Simulation summary

[r²SCAN + dilute-defect thermodynamics] Ti5Si3 (P6_3/mcm), Ti excess of 0.2 at.% (remark: this method missed its lab check on diffusion in compounds): in-plane (⟂ c) effective diffusion activation energy at 300 °C, Ti vacancy mechanism, including formation and migration terms = 6.45 eV
[r²SCAN + dilute-defect thermodynamics] Al2Ti (Cmmm), 0.2 at.% excess Al, with the a axis shorter than b (remark: this method missed its lab check on diffusion in compounds; uses lower magnetic states in which it wasn't relaxed): effective activation energy for diffusion via Ti vacancies along the b axis at 300 °C (formation + migration) = 3.11 eV, apparent b-axis diffusion activation energy at 300 °C, Ti antisite–vacancy complex mechanism, formation plus migration = 6.38 eV